DFT results

At the HISS level, the (001) surface plane of TlHg2WF6 (No. 71) (thickness t = 9.7 Å) shows a WF of 4.52 eV.
At the hybrid DFT (HSE06) level, Ag substituting for Ti (site 1 of 2) in hexagonal BaTiO3 (P63/mmc) (1 in 6) (remark: doubtful: the cell's symmetry or starting geometry may have kept it from a lower structure) shows a calculated maximum bandgap in the neighbourhood of the Fermi energy of 1.837 eV and a calculated HOMO-LUMO gap of 0.686 eV. Experimentally, BaTiO3 (P4mm) has a band gap of 3.3 eV (n-type).